monoclinic Co₃ZrSi₂ (C2/m, No. 12), point defect V_Si[0] (7-fold site), periodic cell with 36 atoms; r²SCAN (remark: doubtful); mean outward relaxation of the nearest neighbours around the defect -0.148 Å; displacement d_max of the most displaced host atom 0.290 Å
monoclinic Mo₂WS₅Te (Cm, No. 8), free-standing 2D crystal, 1L nanosheet; r2SCAN+D3(BJ); enthalpy of formation -0.8 eV/atom
rhombohedral RhInSr₃O₆ (R3̄c, No. 167), point defect Sn_Rh, substitution level 1/4; HSE06; calculated widest DOS gap near the Fermi level EF 2.849 eV; calculated highest occupied to lowest unoccupied eigenvalue gap 0.000 eV
(101̄0)-oriented trigonal GaNi₄Zr₂Sb surface (P3̄m1, No. 164), 3.6 Å thin film; mTASK; electron work function 2.8 eV